Chlorine on the fluorine site (Cl(F)) (site 4 of 6) in BaBi2F12 [P-1, #2] (1 of 24 replaced) was studied in LDA, where its calculated widest DOS gap near the Fermi level EF equals 5.229 eV and its calculated occupied-unoccupied gap equals 0.706 eV.
Au3Ag2In3 [P6_3/mcm, #193] was studied in BEEF-vdW, where its density of states within about 0.4 eV of the Fermi energy equals 0.287 states/eV per atom.
Hf3Rh2PdAl3 [P-62m, #189] was studied in PBEsol, where its softest optical mode frequency at q = 0 (negative if unstable) equals 100.0 cm^-1.
A neutral sulfur vacancy (V(S)) (next to 2 Mo and 1 Ta) in a sheet of TaMo2S6 (27-atom supercell, referenced to the pure elements) was studied in r2SCAN+SOC, where its energy of formation equals 2.9 eV.
Within N12, a neutral germanium vacancy (V(Ge)) (site 5 of 12) in ordered Sn0.0625Ge0.75Si0.1875 [P3m1, #156] (64-atom supercell, referenced to the pure elements) (remark: doubtful: it includes the strain energy of another functional's geometry) is found to have an energy of formation of 2.3 eV.
CuHg2InSe4 [Cm, #8] was studied in PBEsol, where its K0 equals 53 GPa.
Within r²SCAN, selenium on the phosphorus site (Se(P)) in ordered InP0.5Sb0.5 [P3m1, #156] (1 of 9 replaced) is found to have a density of states within about 0.4 eV of the Fermi energy of 0.143 states/eV per atom.
Within r²SCAN, the (010) facet of Pt5Cu7 [C2/m, #12] (8.1 Å thick film) is found to have a vacuum work function of 4.7 eV.
Within optB88-vdW, a sheet of Hf3PtS8 [P2/m] (1 layer) is found to have an ionization potential (IP) of 6.6 eV.
Within HSE06, the (001) facet of LaNiCu2 [P-1, #2] (12.0 Å thick film) is found to have a calculated energy gap of 0.0 eV.
TaMo2C [P63/mmc] was studied in HSE06 (remark: doubtful: it includes the strain energy of another functional's geometry), where its enthalpy of formation equals 0.0 eV per atom.
Within LDA, a neutral nickel-on-titanium antisite (Ni(Ti)) in E-phase TiNiSi (24-atom supercell, referenced to the pure elements) (remark: doubtful: it includes the strain energy of another functional's geometry) is found to have an energy of formation of 2.3 eV.
Within PBEsol, the (010) facet of Hf2CrN3 [Immm, #71] (8.9 Å thick film) is found to have a surface formation energy of 1.4 J/m^2.
Within PET-OMAD-S (machine-learned potential), Pb4Ge2TeSe5 [C2/m, #12] is found to have a K0 of 50 GPa.
The (100) facet of Sc5SbSe5 [C2/m, #12] (5.8 Å thick film) was studied in PBEsol, where its calculated energy gap equals 0.0 eV.
Within r²SCAN, a neutral indium vacancy (V(In)) (site 1 of 2) in Cu2In2SiS6 [Cc, #9] (44-atom supercell, referenced to the pure elements) is found to have an energy of formation of 3.1 eV.
La6SbAs5 [C2/m, #12] was studied in PET-OMAD-S (machine-learned potential), where its G_Hill equals 21.17 GPa, its Young's modulus (Voigt–Reuss–Hill average) equals 57.03 GPa, its maximum zone-centre vibrational frequency of the computational cell equals 159.6 cm^-1, its Poisson's ratio (Hill) equals 0.347, its longitudinal sound speed in the polycrystalline material equals 3.825 km s⁻¹ and its transverse sound velocity vt of the polycrystalline aggregate equals 1.853 km s⁻¹.
Within mBEEF, tin on the germanium site (Sn(Ge)) (6-fold site) in Ta10Ge7 [P-31m, #162] (1 of 14 replaced) is found to have a density of states within about 0.4 eV of the Fermi energy of 0.483 states/eV per atom.
Within r²SCAN, Ba2Mg2BiSbH2 [P2_1/m, #11] is found to have a G_Hill of 22.66 GPa, a Young's modulus (Voigt–Reuss–Hill average) of 55.08 GPa, a Poisson's ratio (Hill) of 0.215, a longitudinal sound speed in the polycrystalline material of 3.468 km s⁻¹, a transverse sound velocity vt of the polycrystalline aggregate of 2.089 km s⁻¹ and an elastic Debye temperature θD of 231.5 K.
Within HSE06, a neutral gallium interstitial (Ga(i)) in Y4PtGa3 [Cm, #8] (32-atom supercell, referenced to the pure elements) (remark: doubtful: it includes the strain energy of another functional's geometry) is found to have an energy of formation of 0.6 eV.
The (100) surface of CsAuSe3 [C2/c] (9.1 Å film) was studied in r²SCAN, where its ionization potential (IP) equals 4.9 eV.
The (11-20) surface of LaYZn2In2 [P-3m1] (4.6 Å film) was studied in r²SCAN, where its avg. NN distance rNN equals 2.861 Å, its film thickness (nucleus to nucleus) equals 2.716 Å and its separation of the closest pair of atoms equals 2.750 Å.
The (110) surface of Cs2SeCl6 [Fm-3m] (10.9 Å film) was studied in PBEsol, where its surface formation energy equals 0.1 J/m^2.
Within PET-OMat-S (machine-learned potential), Tl2TeCl4Br2 [I4/m, #87] is found to have a cell volume per atom of 33 Å³ per atom.